Calculated properties

With BEEF-vdW, we obtain for the (001) surface of Zr2RhNi6 [C2/m] (6.0 Å film) an E_vac − E_F of 4.99 eV. With r2SCAN, we obtain for a (100) slab of tetragonal Cu7Ag [I4/mmm] (t_film = 7.3 Å) an E_vac − E_F of 4.45 eV. Calculations on the (110) surface of YPdGe2 [P21/m] (8.6 Å film) with HSE06 yield an E_vac − E_F of 4.06 eV. With HSE06, we obtain for a freestanding sheet of monoclinic W4NbS8Se2 [Cm] (layer number N = 1) an E_vac − E_F of 5.89 eV. Calculations on a (100) slab of monoclinic Mo4W2TaTi2 [C2/m] (t_film = 19.1 Å) with r2SCAN+SOC yield an E_vac − E_F of 4.20 eV. With HSE06, we obtain for a (100) slab of tetragonal MoV [P4/nmm] (t_film = 12.2 Å) an E_vac − E_F of 3.86 eV. Calculations on a (001) film of Hf2PtAu (about 13 Å thick (on the ordered crystal's own axes), with Sc for the outermost Hf) with r2SCAN yield an E_vac − E_F of 2.82 eV. With optB88-vdW, we obtain for a (010) slab of monoclinic Ir2Ca3Ge4 [C2/m] (t_film = 6.4 Å) an E_vac − E_F of 4.07 eV. Calculations on a sheet of Ti2PS2 [R-3m] (2 layers) with HISS (remark: doubtful) yield an E_vac − E_F of 5.71 eV. Calculations on a (100) slab of tetragonal AlCu5Co [I4mm] (t_film = 6.5 Å) with PBEsol yield an E_vac − E_F of 4.41 eV. Calculations on a (11-20) slab of trigonal Al2Cu2Pt [P3m1] (t_film = 4.1 Å) with r2SCAN yield an E_vac − E_F of 4.52 eV. Calculations on the (101) surface of Zr4NiP [P4/mcc] (6.1 Å film) with HSE06 yield an E_vac − E_F of 3.37 eV. Calculations on a (10-10) slab of hexagonal CoRuTa [P6_3/mmc] (t_film = 7.3 Å) with PBEsol yield an E_vac − E_F of 4.15 eV. With HSE06, we obtain for a (001) slab of monoclinic Cu3Pd8 [C2/m] (t_film = 9.4 Å) an E_vac − E_F of 4.65 eV. With HSE12s, we obtain for a (10-10)-oriented film of CuNi2Co2 (film thickness ~8 Å, plane indexed on the ordered lattice, Pt replacing the outermost Ni atoms) (remark: doubtful) an E_vac − E_F of 4.14 eV. With PBEsol, we obtain for a (11-20)-oriented film of Y3C (ca. 7 Å thick) an E_vac − E_F of 2.87 eV. Calculations on the (100) surface of LaInO [P4/nmm] (6.1 Å film) with GAM yield an E_vac − E_F of 2.81 eV. Calculations on the (010) surface of Ge3SiC4 [Cm] (6.5 Å film) with mBEEF yield an E_vac − E_F of 5.01 eV. With HSE06, we obtain for a (11-20) slab of rhombohedral NiPt3 [R-3m] (t_film = 8.2 Å) an E_vac − E_F of 4.83 eV. Calculations on a (001) slab of tetragonal InTa4 [I4/m] (t_film = 5.2 Å) with PBEsol yield an E_vac − E_F of 3.76 eV. Calculations on a (110) slab of tetragonal AlCo2Mo [P4/mmm] (t_film = 5.7 Å) with r2SCAN yield an E_vac − E_F of 4.67 eV. Calculations on a (111) slab of cubic In2Sc6N [Fm-3m] (t_film = 15.4 Å) with HSE06 yield an E_vac − E_F of 3.93 eV. Calculations on a (001) slab of monoclinic CuNiZr2 [P2_1/m] (t_film = 5.9 Å) with r2SCAN yield an E_vac − E_F of 3.07 eV. Calculations on a (0001)-oriented film of CuAu3 (~12 Å slab cut parallel to the {0001} planes of the hexagonal parent structure) with r2SCAN yield an E_vac − E_F of 5.20 eV. Calculations on the (10-10) surface of Mg6Ir2Ag [P-3m1] (7.9 Å film) with TASK yield an E_vac − E_F of 3.50 eV. With HSE06, we obtain for a (11-20)-oriented film of Pd2ZrLaSb2 (film thickness ~9 Å, plane indexed on the ordered lattice, Lu replacing the outermost La atoms) an E_vac − E_F of 4.15 eV. With PBEsol, we obtain for the (100) surface of VPd2 [Immm] (12.1 Å film) an E_vac − E_F of 4.45 eV. With LDA, we obtain for a (10-10)-oriented film of InRh2Ba (thickness t ≈ 12 Å (ordered-cell indices)) an E_vac − E_F of 2.79 eV. Calculations on a (101)-oriented film of GaNi2Hf2 (thickness t ≈ 12 Å (ordered-cell indices)) with r2SCAN yield an E_vac − E_F of 3.59 eV. With r2SCAN+D3(BJ), we obtain for a (11-20) slab of hexagonal AlInSc [P-6m2] (t_film = 11.6 Å) an E_vac − E_F of 4.28 eV. Calculations on a (110)-oriented film of CuFe2Zr3 (thickness ~9 Å, Au replacing the outermost Cu atoms) with HSE06 yield an E_vac − E_F of 4.18 eV. Calculations on a (001) slab of tetragonal Zr5Te4 [I4/m] (t_film = 5.7 Å) with HSE06 yield an E_vac − E_F of 3.62 eV.